Simulation summary

Ge2Si3 in C2/m | r2SCAN | volume 21 Å3/atom
rock-salt LuN | PBEsol | bulk modulus 196 GPa
zinc-blende AlP in F-43m | SCAN | energy difference ΔE with respect to the wurtzite phase -4.78 meV atom⁻¹
MnTi3O4F6 in Fm-3m | r2SCAN | calculated E_g sampled on the k-grid (possibly larger than the full-zone gap, set to 0 when less than 0.1 eV) 2.79 eV
SrAu2 in P6/mmm, -0.5% biaxial strain in the (0001) plane | PET-OMAD-S (machine-learned potential) (remark: without LO-TO splitting) | highest optical phonon frequency at Γ 134 cm-1
Ti2ZrHfO8 in P-4m2 | GW (G0W0@PBEsol) | calculated VBM–CBM gap 4.0 eV
Pt3Ti2Se10 in P-3m1 | PBE+D3(BJ) | volume 21 Å3/atom
Si4GeC3 in P-43m, (110) biaxial strain, ε = -3% | LDA | near-Fermi-level density of states (DOS, window half-width ≈ 0.2 eV) 0.115 states/eV per atom
MoW3Si8 in C2/m, (001) biaxial strain, ε = -1.5% | PBEsol | distance from molybdenum to the furthest atom in its first coordination sphere 2.606 angstrom | strain perpendicular to the (001) plane 0.572 %
WHfO4 in Cmmm, +1.2% biaxial strain in the (001) plane | PBE | volume 12 Å3/atom
AlSe, nanosheet, uniaxial Δa/a_0 = +1.5%, with a the shortest lattice vector | r2SCAN | hole conductivity effective mass (directional harmonic mean) 0.735 m0 | ΔE vs. the undeformed cell 1.465 meV atom⁻¹ | uniaxial membrane stress (negative in compression) 0.674 N/m
SiO2 in P6222, +1% biaxial strain in the (10-10) plane | r2SCAN | ΔE vs. the undeformed cell 1.755 meV atom⁻¹ | average of the two in-plane principal stresses (tension taken as positive) 2.230 GPa
CaSbCl in Fmmm | LDA | volume 26 Å3/atom
Nb2TaNa3O9 in Cm | PBEsol | CBM effective mass 0.50 m0
Sn3MnTe4 in Pm-3m | PBE (remark: not the ground state) | Poisson's ratio (Hill) 0.247 | polycrystalline P-wave velocity 3.559 km s⁻¹ | polycrystalline transverse sound velocity 2.063 km s⁻¹ | θ_D from elastic constants 217.1 K
Al2BiLuO6 in P4/mmm | PBE (remark: doubtful) | hole conductivity effective mass (directional harmonic mean) 1.077 m0
NaSi5 in P-42_1m | PBEsol+D3(BJ) (remark: doubtful: the k-mesh, or the interpolation on it, may be too coarse) | near-Fermi-level density of states (DOS, window half-width ≈ 0.4 eV) 0.235 states/eV per atom
CaKI3 in P4/mbm | PW91 (remark: without LO-TO splitting) | highest optical phonon frequency at Γ 177 cm-1
MnP-type PdSi in Pnma | PBEsol | near-Fermi-level density of states (DOS, window half-width ≈ 0.2 eV) 0.256 states/eV per atom
PbMgO3 in R3c, P = 5 GPa | PBEsol | calculated VBM–CBM gap 1.1 eV
CoMgO2 in Cm, (100) biaxial strain, ε = -1% | PBE | unit-cell edge length a 5.716 angstrom | unit-cell parameter b 3.242 angstrom | lattice parameter c 5.103 angstrom | density ρ 4.048 g cm⁻³ | mean nearest-neighbour distance 1.954 angstrom | shortest Co–neighbor distance in the first coordination shell 1.950 angstrom
HgCl2, nanosheet | PBE0@PBE | calculated VBM–CBM gap 4.6 eV
InCuAg2 in P3m1, P = 2.5 GPa | PBEsol | volume 16 Å3/atom
SnSiO4 in I4_1md | HSE06+D3(BJ)-ATM | calculated minimum direct energy gap 4.313 eV
CaAl2ZrO6 in P4/mmm | SCAN | bulk modulus 222 GPa
Tl3AsS3 in R3m, (11-20) biaxial strain, ε = -2% | LDA | calculated VBM–CBM gap 0.7 eV
cubic Ag2O in Pn-3m, +0.8% uniaxial strain along [110] | PBE | ΔE vs. the undeformed cell -0.002 meV atom⁻¹ | applied uniaxial stress (σ > 0 for tension) 0.020 GPa
MnCaTe2 in C2/m, uniaxially strained by -2.25% along [010] | r2SCAN | largest atomic spin magnetic moment 4.405 Bohr magnetons
NiCo2Fe3 in P4/mmm | PBEsol | near-Fermi-level density of states (DOS, window half-width ≈ 0.2 eV) 1.096 states/eV per atom | spin polarization P close to the Fermi level -71.48 % | largest atomic spin magnetic moment 2.786 Bohr magnetons
Co3PtSi4 in R3 | PET-OMat-S (machine-learned potential) | G_VRH 75.52 GPa | E_Hill 202.0 GPa | single-crystal elastic constant C11 307.5 GPa | single-crystal elastic constant C12 154.3 GPa | single-crystal elastic constant C13 147.5 GPa | single-crystal elastic constant C33 348.9 GPa
In2SeS in R3m, +1.5% [0001] uniaxial strain, lateral dimensions fixed | LDA | ΔE vs. the undeformed cell 0.233 meV atom⁻¹ | applied uniaxial stress (σ > 0 for tension) 0.512 GPa
PbVCs2Cl6 in Fm-3m | revPBE | calculated VBM–CBM gap 0.9 eV